Crystal, Symmetry, System, Functional, Remark, Result
HfZrO4, Pc, "Si on Hf's site next to interstitial O, polar orthorhombic phase, Hf and Zr in alternate (001) planes, charge -1, spin 1/2, about C1 symmetry, nucleus: O with 1 Si at 1.75 Å, 1 O at 1.98 Å and 2 Zr at 2.14 to 2.29 Å, part of the defect and with the most spin", HSE06, "this charge is never the stable one; the sign means little, as η is near 1", ¹⁷O NQCC -5.68 MHz; asymmetry parameter of the electric-field-gradient (EFG) tensor 0.90
o-HfO2, No. 29, "oxygen self-interstitial neighboring an oxygen self-interstitial, charge +1, spin 1/2, about C1 symmetry, nucleus: O with 1 O at 1.32 Å and 2 Hf at 2.15 to 2.18 Å, part of the defect and with the most spin", PBEsol on HSE06 geometries, "this charge is never the stable one; the electron may be partly the host's own; the sign means little, as η is near 1", ¹⁷O NQCC 10.5 MHz
cubic Y2O3, Ia-3, "Cu on Y's site, charge +2, spin 1, on the Y site with 6 O at a mean 2.28 Å, about C1 symmetry, nucleus: O with 4 Y at 2.18 to 2.39 Å, 2.76 Å from the atom with the most spin", r²SCAN on HSE06 geometries, "a lower, rearranged state exists", ¹⁷O NQCC -1.68 MHz; Voronoi spin population of the atom 0.127 electrons
baddeleyite (ZrO2), -, "nitrogen-for-oxygen substitution neighboring a hafnium-for-zirconium substitution, charge 0, spin 1/2, on the O site with 3 Zr at a mean 2.09 Å, about C1 symmetry, nucleus: O with 3 Zr at 2.05 to 2.15 Å, 2.83 Å from the atom with the most spin", HSE06, "this charge is never the stable one; the sign means little, as η is near 1", ¹⁷O NQCC -0.50 MHz; asymmetry parameter of the electric-field-gradient (EFG) tensor 0.95
rutile GeO2, No. 136, "aluminum-for-germanium substitution neighboring an aluminum-for-germanium substitution, charge 0, spin 1, about Cs symmetry, nucleus: O with 2 Ge at 1.85 to 1.89 Å and 1 Al at 1.89 Å, 2.67 Å from the atom with the most spin, mean of 2 alike", r²SCAN on HSE06 geometries, -, ¹⁷O NQCC 5.64 MHz; Voronoi spin population of the atom 0.051 electrons
zircon-type HfSiO4, -, "copper-for-hafnium substitution, charge -2, spin 1/2, about C2v symmetry, nucleus: O with 1 Si at 1.61 Å, 1 Cu at 2.11 Å and 1 Hf at 2.17 Å, 2.11 Å from the atom with the most spin, mean of 2 alike", DD-PBE0 on HSE06 geometries, "the sign means little, as η is near 1", ¹⁷O NQCC 3.20 MHz
corundum (Al2O3), -, "nickel-for-aluminum substitution, charge -2, spin 1/2, about C1 symmetry, nucleus: O with 3 Al at 1.78 to 1.87 Å, 2.37 Å from the atom with the most spin", r²SCAN on HSE06 geometries, -, ¹⁷O NQCC 2.92 MHz; Voronoi spin population of the atom 0.005 electrons
beta-Ga2O3, No. 12, "calcium-for-gallium substitution neighboring an aluminum-for-gallium substitution, charge +1, spin 1, on the Ga site with 6 O at a mean 2.00 Å and the Ga site with 6 O at a mean 2.00 Å, about C1 symmetry, nucleus: O with 2 Ga at 1.90 to 2.07 Å and 1 Ca at 2.31 Å, with the most spin", r²SCAN on HSE06 geometries, -, ¹⁷O NQCC -11.5 MHz; Voronoi spin population of the atom 0.723 electrons
rutile TiO2, P42/mnm, "Mn on Ti's site, charge +1, spin 2, about C1 symmetry, nucleus: O with 3 Ti at 1.94 to 1.99 Å, 4.13 Å from the atom with the most spin, mean of 4 alike", r²SCAN on HSE06 geometries, "a lower, rearranged state exists", ¹⁷O NQCC 1.33 MHz; Voronoi spin population of the atom 0.029 electrons